First-principles data

Task: estimate the DFT-r2SCAN result for tetragonal intermetallic Ta$_5$W$_4$Mo (P4/mmm).
Answer: average DOS within approximately ±0.4 eV of the Fermi level 0.740 states/eV per atom

Q: What does DFT-r2SCAN give for Cs2MgSnTe4 (I-42m)?
A: The theoretical maximum gap around the Fermi energy is 1.490 eV and the theoretical HOMO-LUMO energy gap ΔE$_{HL}$ is 1.490 eV.

Task: estimate the MS0 result for the (0 1 0) surface of monoclinic intermetallic SrRh$_2$Bi$_2$ (P2$_1$/m) (7.1 Å film).
Answer: average DOS within approximately ±0.2 eV of the Fermi level 0.653 states/eV per atom

Q: What does DFT-r2SCAN give for Br substituting for S (6-fold site) in La3NOS2 (C2/m) (1 in 8)?
A: The theoretical maximum gap around the Fermi energy is 2.204 eV and the theoretical HOMO-LUMO energy gap ΔE$_{HL}$ is 0.000 eV.

Task: estimate the PET-OMat-S (machine-learned potential) result for the (1 0 1) surface of tetragonal intermetallic Ni$_5$Cu (P4/mmm) (4.8 Å film).
Answer: surface formation energy 2.27 J m⁻²

Q: What does DFT-r2SCAN give for the (0 1 0) surface of orthorhombic CuHgSI (Pna2$_1$) (8.3 Å film)?
A: The surface formation energy is 0.26 J m⁻².

Task: estimate the DFT-PBEsol result for rhombohedral NaLi$_2$MoO$_3$F$_3$ (R3).
Answer: Debye temperature derived from elastic moduli 433.7 K

Q: What does r2SCAN+SOC give for the (11-20) surface of trigonal intermetallic MgIr$_2$Sn$_2$ (P-3m1) (8.9 Å film)?
A: The work function Φ is 4.38 eV.

Task: estimate the PET-MAD-S 1.6 (machine-learned potential) result for substitutional arsenic on the silicon site (As$_{Si}$) (6-fold site) in trigonal Nb$_{10}$Si$_7$ (niobium silicide) (P-31m) (1 in 14).
Answer: energy of substitution -0.23 eV

Q: What does r2SCAN+SOC give for Al substituting for Ge in Mg4Ir2GeSi (P-6m2) (1 in 4)?
A: The average DOS within approximately ±0.4 eV of the Fermi level is 0.301 states/eV per atom.

Task: estimate the OFR2 result for triclinic intermetallic Ir$_3$Cu$_4$Al$_3$ (P-1).
Answer: average DOS within approximately ±0.4 eV of the Fermi level 0.467 states/eV per atom

Task: estimate the DFT (LDA) result for the (110) surface of AuAlS2 (P2/c) (6.3 Å film).
Answer: theoretical energy band gap 2.26 eV